First-principles data

InGeS3 (space group R-3) was studied in r2SCAN+rVV10, where its mass density equals 4.23 g/cm^3, its energy relative to the most stable decomposition products equals -8 meV/atom and its cohesive energy equals 3.76 eV atom⁻¹.

Ti2YO5 (space group Pmmn) was studied in r2SCAN meta-GGA, where its mass density equals 4.32 g/cm^3, its energy relative to the most stable decomposition products equals 74 meV/atom and its cohesive energy equals 6.89 eV atom⁻¹.

Sc4SbS3 (space group R-3m) was studied in r2SCAN+rVV10, where its mass density equals 4.30 g/cm^3, its energy relative to the most stable decomposition products equals 51 meV/atom, its cohesive energy equals 5.47 eV atom⁻¹ and its density of states at the Fermi level equals 0.48 per eV per atom.

ordered SnTe0.25S0.75 (space group Pm) was studied in r2SCAN+rVV10, where its mass density equals 5.42 g/cm^3, its energy relative to the most stable decomposition products equals 32 meV/atom and its cohesive energy equals 3.63 eV atom⁻¹.